First-principles data

r2SCAN on r2SCAN+rVV10 geometries gives one CH4 molecule in H-containing amorphous SiBCN (8 at.% H, simulated as Si28B24N54C8H10) (lowest-energy site in one cell, centered 2.84 Å from the nearest atom of the pristine glass, shortest H–H contact 2.43 Å) (remark: not checked against measurements; the glass is a bond-switching model; for the intact gas, which may also react with the glass) an incorporation energy relative to the isolated gas species (negative if bound) of -0.14 eV. RPBE on rescaled r2SCAN geometries predicts that the Cl interstitial in cubic purple plague (AuAl2) (Fm-3m, #225) (energetically most favorable site, gaseous Cl2 as the Cl reservoir) (remark: not checked against measurements) has an E_sol (no ZPE) of 2.51 eV and a solution energy with zero-point vibrational energy (ZPVE) evaluated at the r2SCAN level of 2.52 eV. optB86b-vdW on r2SCAN geometries predicts that Sn replacing Cu in tetragonal copper dialuminide (CuAl2) (I4/mcm, #140) (Δμi ≤ 0 and vacancy E_f ≥ 0 as the only bounds on the rich limits, no limits from other compounds) (remark: not checked against measurements) has an E_sol(Sn), Cu-rich, μ_Sn = E_bulk(Sn) of 1.89 eV and an E_sol(Sn), Al-rich, μ_Sn = E_bulk(Sn) of 1.42 eV. r2SCAN meta-GGA gives the Au interstitial in cubic cobalt disilicide (CoSi2) (Fm-3m, #225) (remark: not checked against measurements; a lower, disordered structure isn't counted; it pushes an atom of Co off its site) a solution energy of Au relative to bulk Au of 1.47 eV. r2SCAN+rVV10 predicts that one H2O molecule in a-SiOₓ (x = 1.75, Si40O70 model) (deepest energy well in a single cell, centered 2.71 Å from the closest atom of the undisturbed matrix, with a closest contact of 2.06 Å between H and O) (remark: not checked against measurements; the glass is a bond-switching model) has an incorporation energy relative to the isolated gas species (negative if bound) of -0.70 eV and a ZPE correction to E_sol of 0.10 eV. optB86b-vdW on r2SCAN geometries predicts that Ni on N's site in TiTaN2 (I41/amd) (an ordered alloy) (remark: not checked against measurements) has a solution energy of Ni relative to bulk Ni and N2 of 4.50 eV. r2SCAN meta-GGA predicts that Ga replacing Al in cubic scandium trialuminide (Al3Sc) (Pm-3m, #221) (remark: not checked against measurements) has an E_sol(Ga), μ_Ga = E_bulk(Ga), μ_Al = E_bulk(Al) of -0.06 eV. HSE06 on r2SCAN geometries predicts that an isolated Co atom dissolved in borosilicate glass (B/Si = 4/15) (charge q = -1, EF − E_VBM = Eg/2, mean of the per-cell minimum-energy sites) (remark: not checked against measurements; the glass is a bond-switching model) has a solution energy (atomic Co reference) of 1.48 eV. r2SCAN+rVV10 gives one CO molecule in a-SiN:H with 20 at.% H (Si44N62H26 model) (deepest energy well in a single cell, centered 2.11 Å from the closest atom of the undisturbed matrix, with a closest contact of 2.05 Å between C and H) (remark: not checked against measurements; the glass is a bond-switching model; for the intact gas, which may also react with the glass) an incorporation energy relative to the isolated gas species (negative if bound) of 0.31 eV and a ZPE correction to E_sol of 0.05 eV. PBE0-D3(BJ) on r2SCAN+rVV10 geometries gives one H2 molecule in borophosphosilicate glass (BPSG) with 3 B and 2 P atoms per 14 Si atoms (Si28B6P4O75 cell) (deepest energy well in a single cell, centered 2.75 Å from the closest atom of the undisturbed matrix, with a closest contact of 2.51 Å between H and O) (remark: not checked against measurements; the glass is a bond-switching model) an incorporation energy relative to the isolated gas species (negative if bound) of -0.16 eV. r2SCAN meta-GGA predicts that fluorine trapped by the aluminum vacancy in cubic ruthenium aluminide (RuAl) (Pm-3m, #221) (F coordinated by 2 Al and 2 Ru, one Ru displaced from its site onto the Al sublattice, vacancy formation energy included, F from HF with H2 as by-product, removed Al referenced to elemental Al) (remark: not checked against measurements) has an E_sol (no ZPE) of 4.49 eV and a ZPE-corrected solution energy of 4.42 eV. PBEsol on rescaled r2SCAN geometries gives fluorine trapped by the silicon vacancy in hexagonal tantalum disilicide (TaSi2) (P6222, #180) (vacancy creation plus F insertion beside 1 Si and 1 Ta, HF dissociating to supply F and give off H2, removed Si at the pure element's chemical potential) (remark: not checked against measurements) an E_sol (no ZPE) of 3.39 eV and a solution energy with zero-point vibrational energy (ZPVE) evaluated at the r2SCAN level of 3.33 eV. PBEsol on r2SCAN geometries gives the Co interstitial in cubic niobium carbide (NbC) (Fm-3m, #225) (remark: not checked against measurements; the ideal crystal is unstable in this method) a solution energy of Co relative to bulk Co of 3.69 eV. r2SCAN meta-GGA gives the Si interstitial in hexagonal AlCTi2 (P63/mmc, #194) (remark: not checked against measurements) a solution energy of Si relative to bulk Si of 0.15 eV. r2SCAN+rVV10 on rescaled r2SCAN geometries predicts that H trapped at a vacancy of N in NbN (P-6m2) (H next to 6 Nb and 2 N, including the vacancy's formation, H taken from H2 gas, removed N referred to the pure element) (remark: not checked against measurements) has an E_sol (no ZPE) of 4.95 eV and a solution energy with zero-point vibrational energy (ZPVE) evaluated at the r2SCAN level of 4.95 eV. PBEsol on rescaled r2SCAN geometries predicts that interstitial C in Ti (P63/mmc) (most stable site, C next to 6 Ti, C taken from diamond) (remark: the same calculation in r2SCAN missed its lab check on heats of solution) has an E_sol (no ZPE) of -1.64 eV. r2SCAN+rVV10 gives one N2 molecule in phosphosilicate glass (PSG) with P:Si = 1:8 (Si32P4O74 model) (deepest energy well in a single cell, centered 3.21 Å from the closest atom of the undisturbed matrix, with a closest contact of 3.08 Å between N and O) (remark: not checked against measurements; the glass is a bond-switching model) an incorporation energy relative to the isolated gas species (negative if bound) of -0.34 eV and a ZPE correction to E_sol of 0.02 eV. HSE06 on r2SCAN geometries gives a single interstitial Ru atom in a-Al3O3N (charge q = +4, EF − E_VBM = Eg/2, mean of the per-cell minimum-energy sites) (remark: not checked against measurements; a learned potential made the glass) a solution energy (atomic Ru reference) of 0.37 eV. r2SCAN meta-GGA predicts that an extra In atom in amorphous SiOₓ with x = 1.5 (charge +3, Fermi level at mid-gap, mean over cells' lowest sites) (remark: not checked against measurements; the glass is a bond-switching model; charge or spin leaves the guest in some cells) has a solution energy referenced to bulk In of 6.08 eV and a solution energy (atomic In reference) of 3.69 eV. PBEsol on r2SCAN geometries predicts that a single interstitial Cu atom in a-Sc2O3 (net charge 0, mean of per-cell minimum-energy sites) (remark: not checked against measurements; a learned potential made the glass; charge or spin leaves the guest in some cells) has a solution energy referenced to bulk Cu of 2.35 eV and a solution energy (atomic Cu reference) of -1.72 eV. r2SCAN meta-GGA predicts that the O interstitial in cubic rhodium (Rh) (Fm-3m, #225) (O absorbed from O2 gas into its preferred site, coordinated to 4 Rh) (remark: this method missed its lab check on heats of solution) has an E_sol (no ZPE) of 1.04 eV and a ZPE-corrected solution energy of 1.10 eV. RPBE on r2SCAN geometries predicts that an extra Na atom in amorphous Cu50Ta50 (relaxed from the largest voids, mean over sites) (remark: not checked against measurements; a learned potential made the glass) has a solution energy referenced to bulk Na of 2.40 eV. r2SCAN+rVV10 predicts that one N2 molecule in porous organosilicate glass (SiCOH) with two methyl groups to three Si (modelled as Si27C18O45H54) (at one cell's lowest site, centred 2.7 Å from the nearest atom of the undisturbed glass, closest contact N to H 2.78 Å) (remark: not checked against measurements; the glass is a bond-switching model) has an incorporation energy relative to the isolated gas species (negative if bound) of -0.21 eV and a ZPE correction to E_sol of 0.02 eV. RPBE on r2SCAN geometries gives Sn replacing Ti in tetragonal titanium trialuminide (TiAl3) (I4/mmm, #139) (Δμi ≤ 0 and vacancy E_f ≥ 0 as the only bounds on the rich limits, no limits from other compounds) (remark: not checked against measurements) an E_sol(Sn), Ti-rich, μ_Sn = E_bulk(Sn) of 3.03 eV and an E_sol(Sn), Al-rich, μ_Sn = E_bulk(Sn) of 1.48 eV. r2SCAN meta-GGA gives carbon trapped by the osmium vacancy in cubic AlOs (Pm-3m, #221) (C coordinated by 2 Al and 3 Os, vacancy formation energy included, C referenced to diamond and removed Os to elemental Os) (remark: not checked against measurements) an E_sol (no ZPE) of 2.84 eV. RPBE on r2SCAN geometries gives a single interstitial Mo atom in a-Pd80Si20 (relaxed from the largest voids, site-averaged) (remark: not checked against measurements; a learned potential made the glass) a solution energy referenced to bulk Mo of 1.32 eV. r2SCAN meta-GGA gives a single interstitial Bi atom in a-Al2O3 (charge q = +1, EF − E_VBM = Eg/2, mean of the per-cell minimum-energy sites) (remark: not checked against measurements; a learned potential made the glass) a solution energy referenced to bulk Bi of 2.91 eV and a solution energy (atomic Bi reference) of 0.63 eV. rev-vdW-DF2 on r2SCAN+rVV10 geometries gives one NO molecule in SiO2 (amorphous, densified) (deepest energy well in a single cell, centered 2.96 Å from the closest atom of the undisturbed matrix, with a closest contact of 2.88 Å between N and O) (remark: not checked against measurements; the glass is a bond-switching model; the search can miss sites where the gas takes an electron or reacts) an incorporation energy relative to the isolated gas species (negative if bound) of -0.28 eV. r2SCAN+rVV10 on r2SCAN geometries predicts that a single interstitial Li atom in a-SnO2 (charge q = +1, EF − E_VBM = Eg/2, mean of the per-cell minimum-energy sites) (remark: not checked against measurements; a learned potential made the glass) has a solution energy referenced to bulk Li of -4.46 eV and a solution energy (atomic Li reference) of -6.09 eV. HSE06 on r2SCAN geometries predicts that an interstitial Al atom in a-SiOₓ (x = 1.5) (charge q = +3, EF − E_VBM = Eg/2, mean of the per-cell minimum-energy sites) (remark: not checked against measurements; the glass is a bond-switching model) has a solution energy (atomic Al reference) of 2.21 eV. PBEsol on r2SCAN geometries gives an extra Ga atom in organosilicate glass (SiCOH) with one methyl group to three Si (charge 0, mean over cells' lowest sites) (remark: not checked against measurements; the glass is a bond-switching model) a solution energy referenced to bulk Ga of 2.73 eV and a solution energy (atomic Ga reference) of -0.33 eV. PBEsol on r2SCAN geometries predicts that an extra Ag atom in amorphous W36Si14N50 (relaxed from the largest voids, mean over sites) (remark: not checked against measurements; a learned potential made the glass) has a solution energy referenced to bulk Ag of 0.93 eV.